{"compound": "Cu2InGaO4", "space_group": "P-3m1", "method": "PBEsol", "remark": "doubtful", "static dielectric constant ε0": 10.1}